compound; space group; case; functional; remark; result
tetragonal BaO2; I4/mmm; -3% biaxial strain in the (110) plane; r²SCAN; -; theoretical minimum direct band gap 2.670 eV
PdK2F3Cl; Amm2; -; r²SCAN; without LO-TO splitting; maximum zone-center phonon frequency (no LO-TO splitting) 515 cm⁻¹